At the GGA-PBEsol level, ZrSn₂ in No. 140 (remark: without LO-TO splitting) shows an ω_max(Γ) of 248 cm-1.

According to WC, CaCd₂ZnSe₄ in No. 160 has an E_f of -0.84 eV per atom.